{"formula": "La1 Na1 O6 Ti2", "sg": "R3, rhombohedral", "xc": "HSE12s", "remark": "doubtful", "calculated direct band gap [eV]": 4.065, "reciprocal of the direction-averaged inverse hole effective mass [mₑ]": 2.078, "elastic constant C11 [GPa]": 326.5, "elastic constant C12 [GPa]": 185.2, "elastic constant C13 [GPa]": 120.6, "elastic constant C33 [GPa]": 351.9}
{"formula": "Hf4ZrS6Se4", "sg": "P3m1", "xc": "HSE06+D3(BJ)", "calculated direct band gap [eV]": 2.026, "reciprocal of the direction-averaged inverse hole effective mass [mₑ]": 0.344}